PET-MAD-S 1.6 (machine-learned potential) run on LiNbS3 (lithium niobium sulfide) (R3c, no. 161) finished: energy of formation = -1.13 eV per atom
PET-OMAD-S+D3(BJ) (machine-learned potential) run on Sc3In2Al3N8 (C2/m), C2/m order with 67% unlike pairs finished: energy of formation = -1.24 eV per atom
rev-vdW-DF2 run on SnPb2Se2Te (P3m1) finished: energy of formation = -0.48 eV per atom
WC run on Zr3Si3N8 (P-6, no. 174) (remark: doubtful: it includes the strain energy of another functional's geometry) finished: energy of formation = -1.19 eV per atom
PBE run on BaCaFeNbO6 (F-43m, no. 216) (remark: not the ground state; doubtful) finished: energy of formation = -2.45 eV per atom
LDA run on CdInAlO4 (cadmium indium aluminum oxide) (Imma, no. 74) (remark: doubtful: it includes the strain energy of another functional's geometry) finished: energy of formation = -2.26 eV per atom
LDA run on Sn2Ge5Si5 (P1) (remark: doubtful: it includes the strain energy of another functional's geometry) finished: energy of formation = 0.09 eV per atom
RPBE run on YGaAlN3 (yttrium gallium aluminum nitride) (Imm2, no. 44) finished: energy of formation = -0.82 eV per atom
SevenNet-0 (machine-learned potential) run on ordered V5Sn1.5Si1.5 (P-62m, no. 189) finished: energy of formation = -0.17 eV per atom
PBEsol run on Ti2CSi (Pmc2_1, no. 26) finished: energy of formation = -0.57 eV per atom
revPBE run on HfGeO4 (Cmmm) finished: energy of formation = -2.30 eV per atom
MACE-MPA-0+D3(BJ) (machine-learned potential) run on La2ZnSnO6 (lanthanum zinc tin oxide) (Fm-3m, no. 225) finished: energy of formation = -2.59 eV per atom